{"formula": "Pd4ScLa2Si3", "sg": "P-4m2", "case": "Vac_La⁰ center, 30-atom supercell", "xc": "r2SCAN+SOC", "density of states within about 0.4 eV of the Fermi level [states/eV per atom]": 0.571}
{"formula": "MgGeN2", "sg": "I-42d", "case": "(110) surface plane, 10.0 Å thin film", "xc": "revTPSS", "ionization energy [eV]": 5.32}
{"formula": "AlInCu2Te4", "sg": "I-4", "case": "(100) surface plane, 15.2 Å thin film", "xc": "DFT (PBEsol)", "electron affinity [eV]": 3.86}
{"formula": "W3TaS5Se3", "sg": "Cm", "case": "S_Se⁰ center (site 1 of 3), 24-atom supercell", "xc": "r2SCAN+D3(BJ)", "mean outward shift of the defect site's first shell of neighbours [Å]": -0.022, "largest shift of a host atom [Å]": 0.029}
{"formula": "Mo2WTa", "sg": "Imm2", "case": "(010) surface plane, 6.7 Å thin film", "xc": "DFT (r2SCAN)", "mean distance to the nearest neighbour [Å]": 2.701, "distance between the film's outermost nuclei [Å]": 4.492, "shortest distance between two atoms [Å]": 2.669}
{"formula": "BiAg2SbSe4", "sg": "Imma", "case": "I_Se center (next to 3 Ag, 1 Bi and 2 Sb), 1 of 16 replaced", "xc": "rMS-RPBEl", "remark": "doubtful: it includes the strain energy of another functional's geometry", "substitution energy [eV]": 0.78}
{"formula": "La2AsBi", "sg": "C2/m", "xc": "DFT (PBEsol)", "calculated band gap [eV]": 0.00}
{"formula": "VNaCs2Cl6", "sg": "Fm-3m", "case": "Te_Cl center, x_Te = 8.33%", "xc": "hybrid DFT (HSE06)", "net spin moment of the cell [μB]": 3, "largest spin moment on one atom [μB]": 1.898}